Calculated properties

At the optB88-vdW level, Pt4ZrSTe9 (Cm) shows a density of states within about 0.4 eV of the Fermi energy of 0.301 states/eV per atom.

At the HSE06 level, cubic ZrGa12 (Fm-3m, #225) shows a density of states within about 0.4 eV of the Fermi energy of 0.348 states/eV per atom, a polycrystalline shear modulus in the Voigt-Reuss-Hill approximation of 13.86 GPa, an aggregate Young's modulus Y (VRH) of 38.54 GPa, a single-crystal elastic constant C11 of 60.25 GPa, a single-crystal elastic constant C12 of 57.65 GPa and a single-crystal elastic constant C44 of 40.15 GPa.

At the r²SCAN level, Ti3MoRu2 (P-3m1) shows a density of states within about 0.4 eV of the Fermi energy of 0.756 states/eV per atom.

According to HSE06+D3(BJ), trigonal TaMo3Se6Te2 (P3m1, #156) has a density of states within about 0.4 eV of the Fermi energy of 0.141 states/eV per atom, a degree of spin polarisation around EF of -2.60 % and a max. atomic spin moment ms of 0.420 μB.

According to PBEsol, monoclinic CrTi2HfC2N2 (Cm, #8) (Cm-ordered, unlike-pair fraction 42%) has a density of states within about 0.4 eV of the Fermi energy of 0.380 states/eV per atom, a degree of spin polarisation around EF of -4.51 %, a max. atomic spin moment ms of 1.968 μB and an energy difference ΔE with respect to the Cm arrangement having 29% dissimilar-atom pairs of -13.10 meV/atom.

At the PBEsol level, monoclinic In2GaAs3 (C2/m, #12) ((001)-plane biaxial strain: +1%) shows a density of states within about 0.4 eV of the Fermi energy of 0.332 states/eV per atom, a strain energy Es of 2.001 meV/atom and an average in-plane normal stress (+ tensile, − compressive) of 1.527 GPa.

According to LDA, tetragonal SnSeS (P4/mbm, #127) (lattice parameters set to PbSeS values) has a density of states within about 0.4 eV of the Fermi energy of 0.141 states/eV per atom.

According to LDA, TiWNi2Si2 (P21/m) (at 10 GPa) has a density of states within about 0.4 eV of the Fermi energy of 0.608 states/eV per atom.

According to PBEsol, tetragonal MnCo2Ni9 (I4/mmm, #139) (I4/mmm-ordered, unlike-pair fraction 67%) has a density of states within about 0.4 eV of the Fermi energy of 1.222 states/eV per atom, a degree of spin polarisation around EF of -55.91 %, a polycrystalline shear modulus in the Voigt-Reuss-Hill approximation of 111.3 GPa, an aggregate Young's modulus Y (VRH) of 286.4 GPa, a highest Γ-point phonon frequency of the simulation cell of 306.4 cm⁻¹ and a max. atomic spin moment ms of 3.159 μB.

According to PBEsol, cubic LaCu3O4 (Pm-3n, #223) (P = 4 GPa) has a density of states within about 0.4 eV of the Fermi energy of 0.394 states/eV per atom.

According to LDA, V4Fe7RhSi4 (P-43m) has a density of states within about 0.4 eV of the Fermi energy of 1.096 states/eV per atom, a degree of spin polarisation around EF of 38.95 % and a max. atomic spin moment ms of 0.705 μB.

According to PBEsol, trigonal BaIrRhO6 (P-31c, #163) has a density of states within about 0.4 eV of the Fermi energy of 0.638 states/eV per atom and a ΔE relative to the P312 configuration of -0.271 meV/atom.

According to r²SCAN, rhombohedral Sr3RuS6 (R-3c, #167) (remark: doubtful: the average over energy may be far from the value at the Fermi level itself, and can even change the other way) has a density of states within about 0.4 eV of the Fermi energy of 0.676 states/eV per atom.

According to rMS-RPBEl, tetragonal Fe2Ru9Au (P4/mmm, #123) has a density of states within about 0.4 eV of the Fermi energy of 1.051 states/eV per atom, a degree of spin polarisation around EF of -0.46 % and a max. atomic spin moment ms of 2.264 μB.

At the r²SCAN level, orthorhombic ZrRuSi (Pnma, #62) (-2.4% uniaxial strain parallel to [001]) shows a density of states within about 0.4 eV of the Fermi energy of 0.418 states/eV per atom, a strain energy Es of 3.572 meV/atom and a uniaxial stress (tension positive) of -2.976 GPa.

At the MS-B86bl level, HfZn3AlGa2 (C2/m) (C2/m order with 33% unlike pairs) shows a density of states within about 0.4 eV of the Fermi energy of 0.283 states/eV per atom.